[HSE06 + spin-orbit coupling] SnZnCu2Se3S in Cm: undoped carriers of each sign (600 K) = 1.8e+16 per cm³, undoped carriers of each sign (900 K) = 3.8e+17 per cm³
[HSE06 + spin-orbit coupling] CdMgSi2As4 in I-4: undoped carriers of each sign (900 K) = 4.9e+14 per cm³
[HSE06 + spin-orbit coupling] InAuTe2 in I-42m: undoped carriers of each sign (900 K) = 1.9e+15 per cm³
[r²SCAN + spin-orbit coupling] YbZn2As2 in P-3m1 (remark: The undoped crystal's own electrons and holes change the coefficient by 10 μV/K or more up to 10²¹ per cm³ at 300 K, up to 10²¹ at 600 K and up to 10²¹ at 900 K, and the second set's often at heavier doping and lower temperature too. Those values, of which some even have their sign reversed, hang on the overlap, and on giving electrons and holes the same relaxation time. r2SCAN can close a real gap. HSE06 gives these bands a gap of 0.55 eV; The holes are so heavy that they may hop rather than move in bands, which the calculation assumes): undoped carriers of each sign (300 K) = 4.7e+20 per cm³, undoped carriers of each sign (600 K) = 8.7e+20 per cm³, undoped carriers of each sign (900 K) = 1.4e+21 per cm³
[r²SCAN + spin-orbit coupling] BiGa4As3 in Amm2 (remark: The undoped crystal's own electrons and holes change the coefficient by 10 μV/K or more up to 10¹⁹ per cm³ at 300 K, up to 10²⁰ at 600 K and up to 10²⁰ at 900 K, and the second set's often at heavier doping and lower temperature too. Those values, of which some even have their sign reversed, hang on the overlap, and on giving electrons and holes the same relaxation time. r2SCAN can close a real gap. HSE06 gives these bands a gap of 0.04 eV): undoped carriers of each sign (300 K) = 7.5e+18 per cm³, undoped carriers of each sign (600 K) = 2.1e+19 per cm³, undoped carriers of each sign (900 K) = 4.2e+19 per cm³
[r²SCAN + spin-orbit coupling] NbSeBr3 in P2/c (remark: The undoped crystal's own electrons and holes change the coefficient by 10 μV/K or more up to 10¹⁹ per cm³ at 900 K, and the second set's often at heavier doping and lower temperature too. Those values hang on the gap, and on giving electrons and holes the same relaxation time. r2SCAN usually makes a gap too narrow. HSE06 gives these bands a gap of 1.68 eV): undoped carriers of each sign (600 K) = 2.8e+16 per cm³, undoped carriers of each sign (900 K) = 1.4e+18 per cm³
[r²SCAN + spin-orbit coupling] SrAgSF in P4/nmm: undoped carriers of each sign (900 K) = 3.3e+15 per cm³
[r²SCAN + spin-orbit coupling] Ag2CdO4 in I41/a (remark: The undoped crystal's own electrons and holes change the coefficient by 10 μV/K or more up to 10¹⁹ per cm³ at 900 K, and the second set's often at heavier doping and lower temperature too. Those values, of which some even have their sign reversed, hang on the gap, and on giving electrons and holes the same relaxation time. r2SCAN usually makes a gap too narrow. HSE06 gives these bands a gap of 2.15 eV; The holes are so heavy that they may hop rather than move in bands, which the calculation assumes): undoped carriers of each sign (600 K) = 2.4e+16 per cm³, undoped carriers of each sign (900 K) = 1.4e+18 per cm³
[r²SCAN + spin-orbit coupling] Sr5Bi2Te2S6 in P-3m1 (remark: The undoped crystal's own electrons and holes change the coefficient by 10 μV/K or more up to 10¹⁸ per cm³ at 600 K and up to 10¹⁹ at 900 K, and the second set's often at heavier doping and lower temperature too. Those values, of which some even have their sign reversed, hang on the gap, and on giving electrons and holes the same relaxation time. r2SCAN usually makes a gap too narrow. HSE06 gives these bands a gap of 0.61 eV): undoped carriers of each sign (300 K) = 7.5e+14 per cm³, undoped carriers of each sign (600 K) = 1.8e+17 per cm³, undoped carriers of each sign (900 K) = 1.6e+18 per cm³
[HSE06 + spin-orbit coupling] In2CdCu2Se5 in Cm: undoped carriers of each sign (300 K) = 4.4e+13 per cm³, undoped carriers of each sign (600 K) = 4.1e+16 per cm³, undoped carriers of each sign (900 K) = 5.5e+17 per cm³
[r²SCAN + spin-orbit coupling] Nb2Li6O7 in P-1 (remark: The undoped crystal's own electrons and holes change the coefficient by 10 μV/K or more up to 10¹⁹ per cm³ at 600 K and up to 10²⁰ at 900 K, and the second set's often at heavier doping and lower temperature too. Those values hang on the gap, and on giving electrons and holes the same relaxation time. r2SCAN usually makes a gap too narrow. HSE06 gives these bands a gap of 1.28 eV): undoped carriers of each sign (300 K) = 1.8e+16 per cm³, undoped carriers of each sign (600 K) = 3.5e+18 per cm³, undoped carriers of each sign (900 K) = 2.7e+19 per cm³
[HSE06 + spin-orbit coupling] YSiTe3 in P-31m: undoped carriers of each sign (600 K) = 6.3e+14 per cm³, undoped carriers of each sign (900 K) = 6.7e+16 per cm³
[HSE06 + spin-orbit coupling] RhAsO4 in I41md: undoped carriers of each sign (900 K) = 2.4e+16 per cm³
[HSE06 + spin-orbit coupling] CuZrSiAs in P4/nmm: undoped carriers of each sign (300 K) = 6.8e+20 per cm³, undoped carriers of each sign (600 K) = 7.2e+20 per cm³, undoped carriers of each sign (900 K) = 7.8e+20 per cm³
[HSE06 + spin-orbit coupling] ordered Hg0.5Cd0.5S in P-4m2: undoped carriers of each sign (900 K) = 1.8e+16 per cm³
[HSE06 + spin-orbit coupling] Ca3PN in Pm-3m: undoped carriers of each sign (900 K) = 2.6e+15 per cm³
[HSE06 + spin-orbit coupling] LaPdBi in F-43m: undoped carriers of each sign (300 K) = 2.4e+17 per cm³, undoped carriers of each sign (600 K) = 5.8e+18 per cm³, undoped carriers of each sign (900 K) = 2.1e+19 per cm³
[r²SCAN + spin-orbit coupling] rubidium trisulfide in Cmc21: undoped carriers of each sign (900 K) = 1.7e+16 per cm³
[HSE06 + spin-orbit coupling] half-Heusler RhZrSb: undoped carriers of each sign (900 K) = 2.5e+16 per cm³
[HSE06 + spin-orbit coupling] Ca4In2N in I41/amd: undoped carriers of each sign (300 K) = 2.2e+21 per cm³, undoped carriers of each sign (600 K) = 2.2e+21 per cm³, undoped carriers of each sign (900 K) = 2.3e+21 per cm³
[r²SCAN + spin-orbit coupling] YN in P63/mmc: undoped carriers of each sign (600 K) = 8e+14 per cm³, undoped carriers of each sign (900 K) = 5.7e+16 per cm³
[HSE06 + spin-orbit coupling] SnAg3P7 in P21/m: undoped carriers of each sign (600 K) = 2.1e+15 per cm³, undoped carriers of each sign (900 K) = 1.5e+17 per cm³
[HSE06 + spin-orbit coupling] IrInSe3 in R-3: undoped carriers of each sign (600 K) = 6.7e+16 per cm³, undoped carriers of each sign (900 K) = 1.4e+18 per cm³
[HSE06 + spin-orbit coupling] rock salt scandium phosphide in Fm-3m: undoped carriers of each sign (300 K) = 5.2e+20 per cm³, undoped carriers of each sign (600 K) = 5.4e+20 per cm³, undoped carriers of each sign (900 K) = 5.7e+20 per cm³